{"formula": "InCo2Ti3", "sg": "P4/mmm", "xc": "r2SCAN", "unscreened free-electron (Drude) plasma energy [eV]": 2.42, "lowest bare plasma energy over all polarisations [eV]": 1.27, "energy of the lowest plasmon mode [eV]": 14.52, "solar absorptance αs (opaque) [%]": 46, "visible transmittance T_vis at a film thickness of 10 nm [%]": 21, "width of the hyperbolic region [eV]": 0.00}